With DFT (r2SCAN), we obtain for a PdPtSr(001) slab (Imma, No. 74) (Sr termination above 2 Pt) a WF of 2.32 eV. With hybrid DFT (HSE06), we obtain for the B-B pair (B_Si–B_Si) in alpha-quartz silica an E(−1/−2) - E_VBM of 3.93 eV and an E_CBM - E(−1/−2) of 3.85 eV. With hybrid DFT (HSE06), we obtain for an Y vacancy defect in CuO6Y3 (P-1, No. 2) (Wyckoff 2i, at 0.39 0.47 0.73 in direct coordinates) (remark: further charges may be stable) an E(+2/+1) - E_VBM of 0.35 eV, an E_CBM - E(+2/+1) of 1.91 eV, an E(+1/0) - E_VBM of 0.46 eV, an E_CBM - E(+1/0) of 1.80 eV, an E(0/−1) - E_VBM of 1.20 eV and an E_CBM - E(0/−1) of 1.06 eV. Calculations on the (10-11) surface of SrCu2Si (R-3m) (ending in half a plane of Sr over Cu) with DFT (r2SCAN) yield a surface energy of 1.28 J/m2. Calculations on a neutral K vacancy defect in KSi (potassium silicide) (P-43n, No. 218) (Wyckoff position 8e at (0.17, 0.17, 0.17), K-rich limit) with DFT (r2SCAN) yield a defect formation enthalpy ΔHf of 1.39 eV. With DFT (r2SCAN), we obtain for a neutral Li vacancy defect in β-lithium phosphate (2a site (0, 0.16, 0), Li-rich conditions) a ΔEf without atomic relaxation of 6.04 eV and a net magnetic moment change Δμ of 1 μB. With hybrid DFT (HSE06), we obtain for an As3In4P(110) slab (P-43m, No. 215) (In2AsP termination above In2As2, from the bulk band edges) an EA of 4.64 eV. With r2SCAN+rVV10 with HSE06 band edges, we obtain for a Mg-for-Sc substitution in SbScSe3 (P2_1/m, No. 11) an E(0/−1) - E_VBM of 0.03 eV and an E_CBM - E(0/−1) of 1.10 eV. Calculations on a F8Mg2Pd(11-1) slab (C2/m, No. 12) (F termination above F, from the bulk band edges) with hybrid DFT (HSE06) yield an ionization energy of 11.56 eV. With DFT (r2SCAN), we obtain for Cu in dilute solid solution in N2TaTi (P4/mmm, No. 123) (remark: it replaces Ta) a solution energy E_sol at solute saturation of 0.32 eV and a solute-induced volume change of -1.3 Å³ per solute atom. Calculations on a RuSSe(110) slab (P2_13, No. 198) (S termination above Ru2SeS) with DFT (r2SCAN) yield an E − E_VBM of occupied surface states of 0.24 eV, an E_CBM − ESS (lowest unoccupied surface state) of 0.25 eV and a mean in-plane tensile surface stress of 0.1 N/m. With r2SCAN+rVV10, we obtain for GaAlS3 (Cmc21) a heat of formation of -1.03 eV/atom.